4H-SiC, Sc-C pair (Sc_Si–Cᵢ), 4H polytype, charge -1, Cs symmetry, local vibrational mode: the 3rd highest of 3, mostly of atoms other than the defect's C, in a phonon gap
functional: r2SCAN meta-GGA
remark: its lab check passed, but had no case like this
harmonic isotopic shift Δν relative to ¹²C on ¹³C labeling of the defect's C atom: -1.0 1/cm